Within r²SCAN, InMnPdPt (space group No. 119) (remark: metallic, and in good metals electrons carry most of the heat) is found to have a B/G of 5.32, a longitudinal elastic wave velocity (vl) of 3.99 km s⁻¹, a S-wave velocity VS of 1.55 km s⁻¹, a Debye sound velocity vD of 1.76 km s⁻¹, a Debye characteristic temperature of 206 K and a glass limit of κ_lat of 0.61 W/mK.
K2NpPa2Se6 (space group No. 12) was studied in r²SCAN+rVV10, where its hole effective mass along the b axis equals 6.2 mₑ and its hole effective mass mh* at 6° from [100] equals 19 mₑ.